rhombohedral Hf2Pt3Au3 (space group R32, No. 155) was studied in DFT-r2SCAN, where its principal EFG component Vzz at the Au site equals -26.2 ×10²¹ V/m², its electric field gradient asymmetry η at the gold nucleus equals 0.73, its Au quadrupolar coupling constant CQ (absolute value) equals 346 MHz and its position of the highest-frequency peak in the gold NQR spectrum equals 188 MHz.

Within DFT-r2SCAN, tetragonal Ti2Co2Ir2ZnIn (space group P-4m2, No. 115) is found to have a principal EFG component Vzz at the Ir site of -0.82 ×10²¹ V/m² and an electric field gradient asymmetry η at the iridium nucleus of 0.82.

Within DFT-r2SCAN, NbPtGa (space group P-6m2) is found to have a principal EFG component Vzz at the Pt site of 14.2 ×10²¹ V/m² and an electric field gradient asymmetry η at the platinum nucleus of 0.00.

Within DFT-r2SCAN, monoclinic Ti4IrIn (space group C2/m, No. 12) is found to have a principal EFG component Vzz at the Ir site of -16.7 ×10²¹ V/m², an electric field gradient asymmetry η at the iridium nucleus of 0.38, an Ir quadrupolar coupling constant CQ (absolute value) of 330 MHz and a position of the highest-frequency peak in the iridium NQR spectrum of 169 MHz.

tetragonal Ti2CoAl (space group I4/mmm, No. 139) was studied in DFT-r2SCAN, where its principal EFG component Vzz at the Co site equals 0.87 ×10²¹ V/m², its Co quadrupolar coupling constant CQ (absolute value) equals 8.88 MHz, its position of the highest-frequency peak in the cobalt NQR spectrum equals 1.90 MHz, its principal EFG component Vzz at the Al site equals -0.04 ×10²¹ V/m² and its electric field gradient asymmetry η at the aluminum nucleus equals 0.19.

Within DFT-r2SCAN, tetragonal NiRuIr2 (space group P4/mmm, No. 123) is found to have a principal EFG component Vzz at the Ir site of 6.71 ×10²¹ V/m², an electric field gradient asymmetry η at the iridium nucleus of 0.00, an Ir quadrupolar coupling constant CQ (absolute value) of 132 MHz and a position of the highest-frequency peak in the iridium NQR spectrum of 66.2 MHz.

hexagonal Y8AuIn3 (space group P63mc, No. 186) was studied in DFT-r2SCAN, where its principal EFG component Vzz at the Au site equals 15.4 ×10²¹ V/m², its electric field gradient asymmetry η at the gold nucleus equals 0.00, its Au quadrupolar coupling constant CQ (absolute value) equals 204 MHz and its position of the highest-frequency peak in the gold NQR spectrum equals 102 MHz.

Within DFT-r2SCAN, orthorhombic Zr3Ir2Zn (space group Pmma, No. 51) is found to have a principal EFG component Vzz at the Ir site of -18.8 ×10²¹ V/m², an electric field gradient asymmetry η at the iridium nucleus of 0.66, an Ir quadrupolar coupling constant CQ (absolute value) of 370 MHz and a position of the highest-frequency peak in the iridium NQR spectrum of 198 MHz.

Within DFT-r2SCAN, Pd9Pt2Au (space group P4/mmm) is found to have a principal EFG component Vzz at the Au site of 2.02 ×10²¹ V/m², an electric field gradient asymmetry η at the gold nucleus of 0.00, an Au quadrupolar coupling constant CQ (absolute value) of 26.7 MHz and a position of the highest-frequency peak in the gold NQR spectrum of 13.3 MHz.

PdAuAl2 (space group P4/mmm) was studied in DFT-r2SCAN, where its principal EFG component Vzz at the Au site equals -5.09 ×10²¹ V/m² and its electric field gradient asymmetry η at the gold nucleus equals 0.00.

Within DFT-r2SCAN, orthorhombic Sr2Pd2Au (space group Immm, No. 71) is found to have a principal EFG component Vzz at the Au site of -27.0 ×10²¹ V/m², an electric field gradient asymmetry η at the gold nucleus of 0.97, an Au quadrupolar coupling constant CQ (absolute value) of 357 MHz and a position of the highest-frequency peak in the gold NQR spectrum of 204 MHz.

Within DFT-r2SCAN, monoclinic Y4Sc3Rh2 (space group C2/m, No. 12) is found to have a principal EFG component Vzz at the Rh site of 6.06 ×10²¹ V/m² and an electric field gradient asymmetry η at the rhodium nucleus of 0.13.